Calculated properties

With r2SCAN, we obtain for HfO2:Ho (12.5 cat%) in the monoclinic P21/c phase with compensating V_O on 3.12% of sites (stress-free, one quasi-random Hf28Ho4O62 cell) (remark: not checked against measurements; 4f levels left out) a calculated bandgap (counting any defect levels) of 4.22 eV. With RPBE ΔSCF on r2SCAN+rVV10 geometries, we obtain for a surface Cu atom (bonded to 9 Cu, and to O of the adsorbate; 0.1 Å above the adsorbate-free surface's top heavy atom; one of 3 alike) beside intact adsorbed HO2 on bare Cu(111) (coverage 1.14 per nm²) (remark: at best metastable, as a reacted form is lower) a binding energy of the Cu 2p3/2 photoemission line (zero at the Fermi level, calibrated using one measured line) of 932.44 eV and a Cu 2p3/2 relative binding energy (substrate line set to zero) of -0.37 eV. With rev-vdW-DF2, we obtain for dissociation of adsorbed HCOOH into adsorbed HCO and OH on Rh(111) with 1.9 cyclopentadienyl (Cp) per nm² already adsorbed (1.57 nm² cell) a r(C···O) of the scissile bond in the transition structure of 1.99 Å, an absolute value of the transition-state imaginary frequency, frozen slab of 251 cm-1, a net adsorbate charge at the transition state from Bader analysis of -0.65 e and a ZPE correction to the forward barrier of -0.04 eV. With DD-RSH-CAM + a hydrogenic model with r2SCAN's band mass, we obtain for a Bi substitutional on Pb (BiPb) in rock-salt PbSe (Fm-3m) (remark: spin-orbit coupling matters here, and is left out; this method missed its lab check) a donor level (+/0) above E_v of 0.54 eV and a donor level (+/0) below E_c of 0.00 eV. Calculations on the etch step (*O)SiF3 + CF4(g) → *OCF3 + SiF4(g) (CF4 breaking the last Si-O back bond; once the site has reacted with 1 HF) on α-quartz SiO2(0001) with 9.7 F per nm² (1.44 nm² cell) with r2SCAN+rVV10 (remark: this method missed its lab check on barriers) yield a reaction barrier measured from the adsorbed initial state of 4.13 eV, a transition-state energy relative to the separated reactants of 3.91 eV, a backward activation energy E_a,b (adsorbed products as reference) of 4.04 eV and an overall barrier height (greatest energy of any state above any preceding one, desorption steps included) of 4.13 eV. Calculations on an O atom (in C5MoO5; bonded to C, and to Si of the surface; O-C 1.35 Å, O-surface Si 1.66 Å) of reacted Mo(CO)6 (split into C5MoO5 (on N and Si) and CO (on N and Si)) on clean β-Si3N4(0001) slab (coverage 0.67 per nm²) with HSE06 ΔSCF on r2SCAN+rVV10 geometries (remark: not checked against measurements; the surface is metastable, as it has a lower form; other products may be lower) yield a shift in O 1s binding energy from O bonded to C in gaseous hexacarbonylmolybdenum of -1.60 eV. With r2SCAN-D4//ωB97X-D3(BJ), we obtain for gas-phase electron-impact dissociative ionization of WOCl4(THF) to WCl4(THF)⁺ + O, with 2 electrons outgoing (thf: tetrahydrofuran) (remark: not checked against measurements) a thermodynamic threshold energy at 0 K of 13.27 eV. With r2SCAN+rVV10 on rev-vdW-DF2 geometries, we obtain for an ordered monolayer of the carboxylic acid C13H26O2 (R-COOH → RCOO* + ½ H2, R = dodecyl) on Ni(111) (clean surface) (4.81 molecules per nm², 1 per cell) (remark: this kind of calculation missed its lab check; such changes were mostly too negative) a coating-induced work function change of -1.41 eV. Calculations on antipolar orthorhombic (Pbca) ZrO2 co-doped with 6.25 cat.% La and 6.25 cat.% Ta (clamped to the polar phase's (001) plane at -2% biaxial strain, in its own lowest orientation, one quasi-random Zr28La2Ta2O64 cell) with LDA (remark: not checked against measurements) yield a shortest pseudocubic lattice parameter of 4.951 Å, a b_pc (a_pc ≤ b_pc ≤ c_pc) of 5.125 Å and a longest pseudocubic lattice constant of 5.233 Å. Calculations on the recoil ejection of GeH from the surface of Si0.5Ge0.5(100)-(2×1):H surface with one H bonded to each dimer atom (kick along the outward normal to the group GeH as a whole, which has 3 Ge-Si bonds to the surface and whose Ge lies 1.49 Å below the highest atom, 1.22 nm² cell at 0 K, one trajectory after a recoil of 9.832 eV) with r2SCAN molecular dynamics yield a maximum restoring force on GeH of 4.39 eV/Å, an increase in GeH height at maximum force F_max of 1.20 Å, an ejection angle from the surface normal as the GeH clears the surface of 54 degrees, a tangential translational energy of the GeH fragment as it breaks free of the surface of 0.81 eV, a KE_rot + KE_vib of GeH as it clears the surface of 0.47 eV and a kinetic energy in the slab upon escape of the GeH species of 0.93 eV. Calculations on the H-Zn pair (H_i–Zn_Al) in AlN (net spin 1 μB at charge -1 and 0 μB at charge -2) with HSE06 (remark: one charge is never the lowest (negative U); the pair isn't bound at some charges; such values missed their lab check) yield a reorganisation energy λ for q = -1, starting at the q = -2 equilibrium geometry of 1.23 eV, a Huang–Rhys factor for lattice relaxation after the charge-state change -2 → -1, evaluated in charge state -1 of 18, an effective phonon energy ħΩ in charge state -1, along the -1/-2 configuration coordinate of 62 meV, a reorganisation energy λ for q = -2, starting at the q = -1 equilibrium geometry of 1.54 eV, a Huang–Rhys factor for lattice relaxation after the charge-state change -1 → -2, evaluated in charge state -2 of 20 and an effective phonon energy ħΩ in charge state -2, along the -1/-2 configuration coordinate of 73 meV. With r2SCAN ΔSCF, we obtain for the Ge-Be pair (GeGa–BeGa) in GaN (charge 0, atom: Be with 4 N at 1.79 to 1.93 Å, part of the defect) (remark: such values missed their lab check, which had only other elements; functionals differ on Be's initial-state shifts) a Be 1s initial-state CLS vs. Be_Ga (q = -1) of 0.47 eV and a final-state contribution to the Be 1s core-level shift relative to Be on the Ga site in charge state -1 of 0.05 eV. Calculations on the Zn-Ga pair (ZnSi–GaSi) in Si (net spin 1 μB at charge 0 and 0 μB at charge -1) with HISS (remark: such values missed their lab check) yield a free-to-bound emission linewidth at 0 K (electron capture in charge state 0) of 0.17 eV. Calculations on a single S adatom on bare CoSi2(111), ending in a Si-Co-Si trilayer with rev-vdW-DF2 (remark: not checked against measurements) yield an energy of adsorption from the free atom (negative for stable adsorption) of -4.379 eV. With PBEsol at r2SCAN's lattice, we obtain for Si on In's site next to a vacancy of In in CuAu-I ordered InGaAs2 (P-4m2) (In and Ga in alternate (001) planes (the real alloy is mostly random), charge -2, Cs symmetry) an average Si–As bond length (4 bonds of the defect Si, 64-site supercell, single k-point) of 2.433 Å. Calculations on an O atom (bonded to 1 In and 2 Ga; 3.21 Å from the defect) at interstitial H (charge +1; as a hydroxyl; nearest metals Ga at 2.4 Å, Ga at 2.4 Å, Ga at 3.0 Å, Ga at 3.1 Å and In at 3.4 Å) in amorphous In-Ga-O with In:Ga = 1:2 with r2SCAN (remark: not checked against measurements; a learned potential made the glass; without the cell's charged background, about 0.2 eV higher per unit of positive charge; with the core hole its sign may differ) yield an initial-state O 1s core-level binding energy shift relative to the O average in the defect-free film of -0.15 eV and an initial-state O 1s core-level binding energy shift relative to the same atom in the defect-free structure of 0.07 eV.